DFT results

Formula	Case	Functional	Remark	RA_doped − RA_clean [fΩ m²]	ASR (area-specific resistance) [fΩ m²]	Mean reflection coefficient for electrons [%]	Landauer conductance per unit cross-sectional area [×10¹⁵ S/m²]
N at the Σ11 (113)[1-10] symmetric tilt grain boundary in bcc Mo	interstitial, 1.01 solute atoms per nm²	PBEsol + Landauer transport	the same calculation in r2SCAN missed its lab check on pure metals' clean boundaries; may not be converged	-0.026	0.791	49.9	0.6312
P at the (10-13)[1-210] symmetric tilt grain boundary in hcp Ru	substituting for Ru, 2.25 solute atoms per nm²	LAK + Landauer transport	the same calculation in r2SCAN missed its lab check on pure metals' clean boundaries; may not be converged	0.143	0.461	44.9	0.9725
fcc Cu Σ7(321)[-111] symmetric tilt GB with S solute	substitutional (Cu replaced), solute loading 4.18 atoms per nm²	r²SCAN + Landauer transport	this method missed its lab check on pure metals' clean boundaries; may not be converged	0.519	0.676	43.6	0.6448
Σ3 (112)[1-10] symmetric tilt grain boundary of CsCl-structured NiAl with substitutional Ta on Ni sites	solute coverage 2.49 atoms/nm²	r²SCAN + Landauer transport	this method missed its lab check on pure metals' clean boundaries; may not be converged	0.439	0.730	43.3	0.5937
F at the Σ11 (113)[1-10] STGB in fcc Rh	substitutional (Rh replaced), solute loading 8.35 atoms per nm²	r²SCAN + Landauer transport	this method missed its lab check on pure metals' clean boundaries; the solute changed the boundary's structure	0.416	0.610	59.0	0.9670